Calculated properties

[r²SCAN] baddeleyite-type HfO₂, substitutional Cu on the Hf site, charge -3, atom: Hf with 7 O at 1.95 to 2.32 Å, 3.4 Å from the defect: Bader charge of Hf (ground state) = 2.63 e, change in the Bader charge of Hf (from the perfect crystal) = -0.03 e